First-principles data

Calculations on GaBa₂O₃Br (space group P4/nmm) (at p = 9 GPa) with HSE (remark: doubtful) yield a hole mass (harmonic mean over directions) of 1.226 m_e. With r²SCAN, we obtain for Li₃BrI₂ (space group Imm2) (remark: doubtful) a hole mass (harmonic mean over directions) of 1.200 m_e. With rVV10, we obtain for SnHfS₂Se₂ (space group Cm) a density of states within about 0.2 eV of the Fermi level of 0.231 states/eV per atom. With rev-vdW-DF2, we obtain for NbI5 (space group P-1) (at 6 GPa) a lattice constant a of 6.521 Å, a lattice constant b of 7.088 Å, a lattice constant c of 9.623 Å, a density of 6.553 g/cm³ and a mean distance to the nearest neighbour of 2.681 Å. Experiment gives NbI5 (monoclinic, P21/c) at ambient pressure a density of 5.29 g/cm³ (single crystal).